* a-InGaZnO4 (cooling rate 3 K/ps), O atom (bonded to 2 In and 2 Zn at 2.03 to 2.14 Å), defect-free, quenched sample 1: r²SCAN (remark: such values missed their lab check; a learned potential made the glass; the sign means little, as η is near 1) ¹⁷O quadrupolar coupling constant C_Q 1.43 MHz, asymmetry parameter of the nuclear quadrupole interaction 0.98
* SnBr4 on α-cristobalite SiO2(101) with 4.9 single silanols per nm², coverage 0.61 per nm², intact: r2SCAN+rVV10 deformation energy of the surface 0.13 eV, E_def(adsorbate) 0.25 eV, adsorbate-surface interaction energy E_int at the adsorbed geometry -0.98 eV, nonlocal dispersion component of E_ads -0.34 eV, adsorption-induced change in zero-point energy 0.01 eV, ω_max of the adsorbate (harmonic) 273 cm-1